Calculated properties

* Cd₄Zn₂Se₅Te (Cm), neutral zinc vacancy (next to 3 Se and 1 Te), 36-atom simulation cell, with respect to the elemental phases: DFT-PBEsol formation energy 2.96 eV
* ZrTi2TaGe2 (P4mm), neutral Ti vacancy, 24-atom cell, from the pure elements: r2SCAN+SOC formation energy 1.79 eV
* Bi2InSe4I (C2/m), neutral Se-on-Bi antisite, 24-atom cell, from the pure elements: DFT-r2SCAN formation energy 2.37 eV
* WRhPt₁₄ (P4/mmm), neutral rhodium-on-platinum antisite (site 5 of 5), 32-atom simulation cell, with respect to the elemental phases: GAM (remark: doubtful: it includes the strain energy of another functional's geometry) formation energy -0.05 eV
* YScB₄ (P6/mmm), neutral yttrium vacancy, 24-atom simulation cell, with respect to the elemental phases: rev-vdW-DF2 (remark: doubtful: it includes the strain energy of another functional's geometry) formation energy 4.29 eV
* Rb2As3 (Fmmm), neutral Rb vacancy (10-fold site), 30-atom cell, As-rich: WC (remark: doubtful: it includes the strain energy of another functional's geometry) formation energy 1.26 eV
* Ru₃Sn₂S₂ (R3̄m), neutral tin vacancy (6-fold site), 28-atom simulation cell, with respect to the elemental phases: MACE-MPA-0 (machine-learned potential) formation energy 2.01 eV
* InGa₂AsSb₂ (Pm), neutral indium vacancy (next to 1 As and 3 Sb), 24-atom simulation cell, with respect to the elemental phases: AM05 (remark: doubtful: it includes the strain energy of another functional's geometry) formation energy 1.94 eV
* Hf4FeIr3 (I4/mmm), neutral Fe-on-Hf antisite, 32-atom cell, from the pure elements: DFT-r2SCAN formation energy 1.65 eV
* TaV₂Mn₃ (P4/mmm), neutral vanadium vacancy, 24-atom simulation cell, with respect to the elemental phases: r2SCAN+rVV10 (remark: doubtful) formation energy 3.15 eV
* Hg3Zn5S8 (Pm), neutral S vacancy (site 7 of 8), 32-atom cell, from the pure elements: DFT-r2SCAN formation energy 2.30 eV
* Ba₃OS₂ (P3̄m1), neutral oxygen vacancy, 24-atom simulation cell, with respect to the elemental phases: MACE-MPA-0 (machine-learned potential) formation energy 5.14 eV
* Ti₁₀Al₃Sb₃ (P6̄2m), neutral argon interstitial defect, 32-atom simulation cell, with respect to the elemental phases: DFT (LDA) (remark: doubtful: it includes the strain energy of another functional's geometry) formation energy 2.97 eV
* K₃In₂Br₅ (I4/mmm), neutral potassium vacancy (site 1 of 2), 30-atom simulation cell, with respect to the elemental phases: DFT-r2SCAN formation energy 3.53 eV
* CsRbMg₂Sb₂ (P4mm), neutral magnesium vacancy, 24-atom simulation cell, with respect to the elemental phases: SevenNet-0+D3(BJ) (machine-learned potential) formation energy 1.52 eV
* Au₄AgCu₂ (Pbam), neutral gold vacancy (11-fold site), 28-atom simulation cell, with respect to the elemental phases: DFT-PBEsol formation energy 1.21 eV
* Ga₄Al₃P₂As₅ (Cm), neutral arsenic vacancy (site 5 of 5), 42-atom simulation cell, with respect to the elemental phases: DFT-HSE06 formation energy 4.39 eV
* PdSe₆Cl₂ (P2₁/c), neutral chlorine-on-palladium antisite, 36-atom simulation cell, with respect to the elemental phases: PET-OMat-S (machine-learned potential) (remark: doubtful: it includes the strain energy of another functional's geometry) formation energy 1.59 eV
* CdZn2Se2Te (P3m1), neutral Cd vacancy, 24-atom cell, from the pure elements: DFT-PBEsol formation energy 2.63 eV
* ordered AlP₀.₂₅As₀.₇₅ (Pm), neutral arsenic vacancy (site 3 of 3), 32-atom simulation cell, with respect to the elemental phases: PBEsol+D3(BJ) (remark: doubtful: it includes the strain energy of another functional's geometry) formation energy 4.13 eV
* Ca₅Pd₂Ge (Fmmm), neutral calcium-on-palladium antisite (site 2 of 2), 32-atom simulation cell, with respect to the elemental phases: SCAN+rVV10 (remark: doubtful: it includes the strain energy of another functional's geometry) formation energy 3.48 eV
* Zn₂CdTe₃ (Cmc2₁), neutral hydrogen interstitial defect, 36-atom simulation cell, with respect to the elemental phases: DFT-HSE06 (remark: doubtful: it includes the strain energy of another functional's geometry) formation energy 2.13 eV
* YScZn₆ (P4/mmm), neutral zinc vacancy (next to 2 Sc, 4 Y and 8 Zn), 32-atom simulation cell, with respect to the elemental phases: optPBE-vdW (remark: doubtful: it includes the strain energy of another functional's geometry) formation energy 1.51 eV
* La3Y3ScSe8 (R-3m), neutral Sc-on-La antisite, 30-atom cell, from the pure elements: r2SCAN+SOC (remark: doubtful: it includes the strain energy of another functional's geometry) formation energy 1.25 eV
* In₂Ga₈P₅Sb₅ (Cm), neutral gallium vacancy (site 8 of 8), 40-atom simulation cell, with respect to the elemental phases: r2SCAN+SOC (remark: doubtful: it includes the strain energy of another functional's geometry) formation energy 1.70 eV
* Pt₈Au (I4/mmm), neutral gold-on-platinum antisite (next to 2 Au and 10 Pt), supercell size: 27 atoms, chemical potential limit: Pt-rich: DFT-PBEsol formation energy -0.19 eV
* Au₃Ag₇Sn (P3m1), neutral silver vacancy (next to 8 Ag, 2 Au and 1 Sn), 33-atom simulation cell, with respect to the elemental phases: DFT-r2SCAN formation energy 0.61 eV
* alpha-cristobalite GeO₂ (P4₁2₁2), neutral germanium vacancy, supercell size: 24 atoms, chemical potential limit: O-rich: r2SCAN+D3(BJ) formation energy 6.58 eV
* HfZr2Pt4Sb4 (I-42m), neutral Hf interstitial, 33-atom cell, from the pure elements: DFT-r2SCAN formation energy 0.97 eV
* CaPt₃Si (I4mm), neutral silicon vacancy, 25-atom simulation cell, with respect to the elemental phases: AM05 (remark: doubtful: it includes the strain energy of another functional's geometry) formation energy 3.93 eV
* RbK₃Na₂As₂ (P3m1), neutral hydrogen interstitial defect, 32-atom simulation cell, with respect to the elemental phases: r2SCAN+D4 formation energy 0.33 eV
* ScVF₆ (Fm3̄m), neutral fluorine vacancy, 32-atom simulation cell, with respect to the elemental phases: WC (remark: doubtful: it includes the strain energy of another functional's geometry) formation energy 5.21 eV